compound & symmetry & functional & computed band gap [eV] \\
\hline
In₄AtBr₃ & Cmmm & HSE06 & 1.26 \\
PbLu₂S₄ & Pnma & HSE06 & 2.85 \\
FrReF₆ & R3̄m & HSE06 & 1.89 \\
Y₇PtBr₁₂ & R3̄ & HSE06 & 0.52 \\